Calculated properties

Formula  Symmetry  Method  Wavenumber ν̃ of the most intense IR line [cm-1]  Integrated intensity of the strongest infrared absorption band [km/mol]  IR intensity summed over all modes [km/mol]  Highest infrared-active longitudinal optical mode frequency [cm-1]  lab value
SrNbF7  P21/m  r²SCAN  512  664  2896  686  -
potassium sodium selenide (KNaSe)  #62  r²SCAN+rVV10 and r²SCAN  180  61.0  352  218  -
CaMgTi2O6  R3  r²SCAN  294  2500  11379  786  -
Nd2(C3H2O6)3·6H2O  R32  r²SCAN+rVV10 and r²SCAN  2979  7969  62149  3609  -
johachidolite CaAlB$_{3}$O$_{7}$  -  r²SCAN  1242  2142  10766  1400  -
ilmenite-type CuVO$_{3}$  #148  r²SCAN  581  2687  6254  711  -
copper fluoride (Cu$_{2}$F$_{5}$)  #15  r²SCAN and HSE06  511  643  2709  633  -
barium strontium fluoride (BaSrF$_{4}$)  #141  r²SCAN  200  820  1293  363  -
Sr6Te5Se  C2/m  r²SCAN+rVV10 and r²SCAN  123  362  1966  174  -
4H-ZnS  #186  r²SCAN  274  347  532  343  ZnS (zincblende, F-43m): zone-centre LO phonon 350 cm⁻¹
calcium titanium vanadium oxide (CaTiVO$_{5}$)  #15  r²SCAN+U and HSE06  19  2042  13673  884  -
CuBSeS  #9  r²SCAN  505  307  1109  649  -
samarium copper oxide (SmCuO$_{2}$)  #166  r²SCAN  303  1273  2161  714  -
LiCaP$_{3}$O$_{9}$  #2  r²SCAN  886  1334  9563  1331  -
GaAlS3  Cmc21  r²SCAN+rVV10 and r²SCAN  345  858  2325  468  -
calcium molybdenum oxide (CaMo$_{2}$O$_{7}$)  #4  r²SCAN  770  1789  6308  1009  -
CuGa$_{2}$AsSe$_{2}$  #36  r²SCAN  197  386  1127  291  -
Tm$_{2}$OS$_{2}$  #14  r²SCAN  411  365  3129  513  -
magnesium beryllium tin arsenide (MgBeSn$_{2}$As$_{4}$)  #82  r²SCAN+rVV10 and r²SCAN  443  716  2011  494  -
Na$_{4}$SiO$_{4}$  #2  r²SCAN  903  648  3343  976  -
barium copper zinc oxide (Ba$_{2}$CuZnO$_{4}$)  #123  r²SCAN and HSE06  553  1020  3961  814  -
GaAl3N4  Pm  r²SCAN  605  2087  8111  884  -
potassium copper vanadium sulfide (K$_{2}$CuVS$_{4}$)  #70  r²SCAN+rVV10 and r²SCAN  470  722  1564  503  -
Sr(OH)$_{2}$  #62  r²SCAN  3585  560  2125  3784  -
K$_{2}$VO$_{2}$(PO$_{4}$)  #14  r²SCAN  992  1166  4812  1211  -
LiY(BH4)4  P-42m  r²SCAN+rVV10 and r²SCAN  2354  682  5349  2579  -
Sr2Fe2O5  Pbcm  r²SCAN+U and HSE06  303  808  7737  715  -
silver indium selenide (AgIn$_{5}$Se$_{8}$)  #111  r²SCAN+rVV10 and r²SCAN  170  396  2296  237  -
farringtonite (Mg$_{3}$(PO$_{4}$)$_{2}$)  -  r²SCAN  1080  1674  7860  1192  -
zinc vanadium oxide (ZnVO$_{3}$)  #2  r²SCAN+U and HSE06  555  728  5140  856  -
BaGe$_{6}$N$_{8}$  #44  r²SCAN  716  3632  15124  933  -
NiSi$_{3}$P$_{4}$  #121  r²SCAN  501  927  2606  519  -